Computed values

Cs₂SrTe₂O₈ (space group R3̄m) by SevenNet-l3i5 (machine-learned potential) -> E_form -1.53 eV atom⁻¹
HfZr₂TiTe₈ (space group P2/m) by TM (remark: doubtful: it includes the strain energy of another functional's geometry) -> E_form -0.87 eV atom⁻¹
Sr₂Pd₃Ag₄ (space group Fmmm) by HSE06 -> E_form -0.43 eV atom⁻¹
TiSnS₄ (space group P2/m) by HSE06 (remark: doubtful: it includes the strain energy of another functional's geometry) -> E_form -0.87 eV atom⁻¹
Sc₈Au₆InGa (space group C2/m) by PET-OMAD-S (machine-learned potential) -> E_form -0.77 eV atom⁻¹
Pd7GeSi6 (space group P4/mmm) by MACE-MPA-0 (machine-learned potential) -> E_form -0.28 eV atom⁻¹
HfPdAu₆ (space group C2) by MS1 (remark: doubtful: it includes the strain energy of another functional's geometry) -> E_form -0.33 eV atom⁻¹
Ge₄S₂SeTe (space group P4/mmm) by SevenNet-0 (machine-learned potential) -> E_form -0.10 eV atom⁻¹
La₂Sc₆SbAs₇ (space group Imm2) by PBEsol -> E_form -1.31 eV atom⁻¹
Li₂ZnGeS₄ (space group Pmn2₁) by PBEsol -> E_form -0.91 eV atom⁻¹
BeHgSnSe4 (space group I-4) by r2SCAN -> E_form -0.49 eV atom⁻¹
MgBeMn₄Se₆ (space group P3m1) by SCAN+rVV10 (remark: doubtful: it includes the strain energy of another functional's geometry) -> E_form -0.86 eV atom⁻¹
K₂NiPbO₄ (space group P2/m), ferromagnetic by GAM (remark: doubtful: it includes the strain energy of another functional's geometry) -> E_form -0.85 eV atom⁻¹
Al2TaC2 (space group C2/c) by WC (remark: doubtful: it includes the strain energy of another functional's geometry) -> E_form 0.01 eV atom⁻¹
Ni₂Pd₂SbAs (space group P4mm) by HSE06 -> E_form -0.39 eV atom⁻¹
Sr₃ZnS₄ (space group P4/mmm) by LDA -> E_form -1.74 eV atom⁻¹
MoGa (space group R-3m) by MACE-MPA-0 (machine-learned potential) -> E_form 0.05 eV atom⁻¹
MnCoPt2Ni2 (space group P2/m) by r2SCAN -> E_form -0.21 eV atom⁻¹
Mg4Pb3S6Se (space group R3m) by PBEsol -> E_form -0.89 eV atom⁻¹
PdCu₄In (space group F4̄3m) by SCAN (remark: doubtful: it includes the strain energy of another functional's geometry) -> E_form -0.11 eV atom⁻¹
MgPd₅Al₂ (space group I4/mmm) by PBEsol -> E_form -0.79 eV atom⁻¹
Ta2RhPt (space group Cmmm) by RPA@r2SCAN -> E_form -0.59 eV atom⁻¹
Ti₃MoPd₂ (space group P3̄m1) by MACE-MPA-0 (machine-learned potential) -> E_form -0.43 eV atom⁻¹
TiRh₅ (space group Cmmm) by r2SCAN -> E_form -0.44 eV atom⁻¹
LaScO₃ (space group P3m1) by MACE-MPA-0 (machine-learned potential) -> E_form -3.49 eV atom⁻¹
Cu₂FeAlO₄ (space group P3̄m1) by LDA (remark: doubtful: it includes the strain energy of another functional's geometry) -> E_form -1.80 eV atom⁻¹
InAl₃N₂Sb₂ (space group Cmm2) by PET-OMAD-S (machine-learned potential) -> E_form -0.33 eV atom⁻¹
CaCu2Sn2 (space group P4/nmm) by HSE06 (remark: doubtful: it includes the strain energy of another functional's geometry) -> E_form -0.31 eV atom⁻¹
HfZr₂SiO₈ (space group Pmmn) by TPSS (remark: doubtful: it includes the strain energy of another functional's geometry) -> E_form -3.20 eV atom⁻¹
MgZrCoIn (space group P4₂22) by r2SCAN (remark: doubtful: it includes the strain energy of another functional's geometry) -> E_form 0.02 eV atom⁻¹
LaZnAl2Sn (space group I4mm) by vdW-DF-C09 -> E_form -0.38 eV atom⁻¹
MoTi₅ZrN₇ (space group R3m) by SevenNet-l3i5 (machine-learned potential) -> E_form -1.51 eV atom⁻¹